## orthorhombic B<sub>2</sub>AsP (Pmc2<sub>1</sub>)
RPA@r²SCAN results
energy of mixing from BP and BAs in the P63mc structure: 11.12 meV/atom

## monoclinic B<sub>4</sub>AsP<sub>3</sub> (Cm)
DFT-HSE06 results
remark: doubtful: it includes the strain energy of another functional's geometry
energy of mixing from BP and BAs in the P63mc structure: 13.69 meV/atom